First-principles data

Within r2SCAN+rVV10, ZrO₂ (polar orthorhombic, No. 29) doped with Sc and V on 6.25% and 6.25% of the cation sites respectively (unstressed, one Zr₂₈Sc₂V₂O₆₄ SQS, +P to −P along the lowest unconstrained path located, 32 f.u. switched) is found to have a volume per cation at the transition state of 33.91 Å^3 and a calculated bandgap energy (at the transition state) of 2.46 eV. Within r2SCAN+rVV10, polar orthorhombic (Pca21) HfO2 with Sr on 3.12% of the cation sites and W on 3.12% of the cation sites (stress-free, one quasi-random Hf30SrWO64 cell, uniform polarization reversal with the polar and spacer layers swapping roles) (remark: another path to the same state is lower) is found to have a volume per cation at the transition state of 35.40 Å^3 and a calculated bandgap energy (at the transition state) of 3.32 eV. Within r2SCAN+rVV10, wurtzite ZnO with Cd on 8.33% of the cation sites ((0001) film at 0% biaxial strain, one quasi-random Zn44Cd4O48 cell, lowest unconstrained path found for polarization reversal in 48 formula units) is found to have a volume per cation at the transition state of 24.39 Å^3, an axial ratio c/a of the saddle-point configuration of 1.631 and a calculated bandgap energy (at the transition state) of 1.04 eV. Within r2SCAN+rVV10, the polar Pca2₁ phase of HfO₂ with 6.25 cat.% Mg and compensating vacancies on 3.12% of O sites (Hf₃₀Mg₂O₆₂ SQS (one configuration), (001) film strained biaxially by -2%, collective polarization reversal with role reversal of polar and spacer layers) is found to have a volume per cation at the transition state of 32.09 Å^3 and a calculated bandgap energy (at the transition state) of 4.51 eV. Within r2SCAN+rVV10, HfO₂ + 6.25 at.% Sn (cation basis), orthorhombic Pbca, antipolar (film constrained in plane to the (001) net of the polar phase, biaxially strained by -2%, own lowest-energy orientation, alloy modeled by one Hf₃₀Sn₂O₆₄ SQS) is found to have a V/N_cation of 32.92 Å^3 and a σ∥ (mean in-plane stress, tensile positive) of 0.6 GPa. Within r2SCAN+rVV10, wurtzite-structure GaN containing 4.17 at.% magnesium and 4.17 at.% germanium relative to total cations (zero stress, single Ga₄₄Mg₂Ge₂N₄₈ SQS, homogeneous polarization switching via the nonpolar h-BN-like phase) is found to have a volume per cation at the transition state of 22.17 Å^3, an axial ratio c/a of the saddle-point configuration of 1.412 and a calculated bandgap energy (at the transition state) of 1.81 eV. polar o-ZrO₂ co-doped with cation-site Gd (12.5%) and anion-site F (6.25%) (σ = 0, one Zr₂₈Gd₄O₆₀F₄ SQS supercell, coherent polarization reversal with polar/spacer layer exchange) was studied in r2SCAN+rVV10 (remark: 4f levels left out), where its volume per cation at the transition state equals 35.15 Å^3 and its calculated bandgap energy (at the transition state) equals 4.35 eV. Within r2SCAN+rVV10, the polar Pca2₁ phase of ZrO₂ with 6.25 cat.% Pr and compensating vacancies on 1.56% of O sites (σ = 0, Zr₃₀Pr₂O₆₃ SQS (one configuration), homogeneous P reversal through Pbcm, O anions traversing the metal planes) (remark: 4f levels left out) is found to have a volume per cation at the transition state of 33.76 Å^3 and a calculated bandgap energy (at the transition state) of 3.75 eV.